Calculated properties

InGaSe3 (space group Cmc21) by rVV10 -> electron effective mass 0.08 m0
ZnCd2S2Te (space group Imm2) by PET-MAD-S 1.6 (machine-learned potential) (remark: without LO-TO splitting) -> maximum zone-center phonon frequency (no LO-TO splitting) 285 cm⁻¹
(110) intermetallic Au2GaSn2 surface (space group Cmc21), d_slab = 8.1 Å by DFT-r2SCAN -> surface energy per unit area 0.58 J m-2
YSc2N3 (space group Cmcm), C substituting for N (next to 4 Sc and 1 Y), 1 in 18 by DFT-PBEsol -> energy of substitution 4.36 eV
Zn2AcPN4 (space group I-42m), neutral Ac vacancy (VAc), 32-atom cell, μi = μi(pure element) by DFT-PBEsol -> defect formation energy 7.42 eV
intermetallic Zr3Fe2Au, (101)-cut slab, ca. 9 Å thick, in the ordered crystal's own setting, outermost Fe sites occupied by Co by DFT-PBEsol -> average nearest-neighbor distance 2.626 Å, thickness between the outermost atoms 7.364 Å, distance from a substituted site to the nearest host atom in the film 2.458 Å
Sr2OTe (space group Cmcm), Br at the Te position (BrTe), on 1 of 8 sublattice sites by SevenNet-0 (machine-learned potential) -> energy of substitution -0.79 eV
MgZn2Te3 (magnesium zinc telluride) (space group I-4m2), (100) surface, d_slab = 8.7 Å by HISS -> calculated Eg (direct) 3.169 eV
NaSr2TlCl6 (sodium strontium thallium chloride) (space group R3), In at the Tl position (InTl), on 1 of 4 sublattice sites by DFT-HSE06 -> calculated largest gap near EF 4.728 eV, calculated energy gap between occupied and unoccupied states 4.728 eV
intermetallic Ru5Ni2Al7 (space group P4/mmm) by PET-OMat-S (machine-learned potential) -> isotropic shear modulus μ (Hill approximation) 96.36 GPa, Young's modulus E in the Hill approximation 245.4 GPa, elastic constant C11 272.3 GPa, elastic constant C12 136.0 GPa, elastic constant C13 128.6 GPa, elastic constant C33 293.8 GPa
YCu3O4 (yttrium copper oxide) (space group Pm-3n), neutral Cu vacancy (VCu), 32-site supercell by DFT-PBEsol (remark: doubtful: the average over energy may be far from the value at the Fermi level itself, and can even change the other way) -> near-Fermi-level density of states (DOS, window half-width ≈ 0.4 eV) 0.380 states/eV per atom
BaZnTiSe4 (barium zinc titanium selenide) (space group P4/nbm), (100) surface, d_slab = 12.2 Å by DFT-HSE06 -> surface energy per unit area 0.18 J m-2